[PW91] RuBiO3 (Pm-3m): net magnetic moment μ = 0.2 μB/atom
[MACE-MPA-0 (machine-learned potential)] GeSiN2O (P21), +2% biaxial strain in the (100) plane: strain energy per atom = 6.542 meV/atom, ⟨σ_∥⟩ (tension positive) = 3.913 GPa